We ran r2SCAN on the Σ9 (111)/(-1-15)[1-10] asymmetric tilt grain boundary in rock-salt HfN (remark: a lower structure may exist) and found that its minimum Hf-Hf internuclear distance is 2.97 Å, its smallest distance between an hafnium atom and any nitrogen atom is 2.10 Å and its minimum N-N internuclear distance is 2.76 Å. We ran r2SCAN on the (11-24)[1-100] symmetric tilt grain boundary in hcp Hf (remark: may include another fault beside the boundary; a lower structure may exist; may depend on the cell's size; the boundary is a wide layer) and found that its minimum Hf-Hf internuclear distance is 2.99 Å.